DFT results

When ZnS (F-43m) is measured, the band gap is 3.6 eV (β, 0 K).
Task: estimate the PBE0@PBE result for zinc blende ZnS.
Answer: computed band-gap energy 4.29 eV

Q: What does GW (G0W0 from PBE) give for LaH$_2$F [#191] ([11$\bar{2}$0] axis strained uniaxially by -3%)?
A: The computed band-gap energy is 3.58 eV.

Q: What does PBE0@PBE give for Ge$_2$SiN$_4$ [#11] ([001] axis strained uniaxially by +1%)?
A: The computed band-gap energy is 4.80 eV.

Task: estimate the DFT-LDA result for SnGe$_3$C$_4$ [#156] (fixed SnSi$_3$C$_4$ cell).
Answer: computed band-gap energy 1.51 eV

Q: What does GW (G0W0 from LDA) give for GaAlN2 [P3m1] (-1.6% biaxial strain in the (0001) plane)?
A: The computed band-gap energy is 4.24 eV.

When Ta2O5 (phase not stated) is measured, the band gap is 3.85 eV (crystalline).
Task: estimate the WC result for ditantalum pentoxide (Ta$_2$O$_5$) [#139].
Answer: computed band-gap energy 1.60 eV

Q: What does HSE06 hybrid DFT give for ZrHfSi$_2$O$_8$ [#47] (fixed HfTiSi$_2$O$_8$ cell)?
A: The computed band-gap energy is 3.63 eV.

Task: estimate the rVV10 result for Ge$_2$Al$_2$O$_5$ [#164] (remark: doubtful: the gap is so narrow that the bands may be crossed or inverted).
Answer: computed band-gap energy 0.12 eV